Formula & Symmetry & Functional & Remark & Mixing enthalpy with respect to P21/m LaAlSe$_{2}$ and P21/m LaAlS$_{2}$ [meV per atom] \\
\hline
LaAlSeS & Pm & r²SCAN & doubtful: the cell and its end members may not have kept one structure & 13.09 \\
ordered LaAlSe$_{1.5}$S$_{0.5}$ & Pm, #6 & r²SCAN & doubtful: the cell and its end members may not have kept one structure & 13.04 \\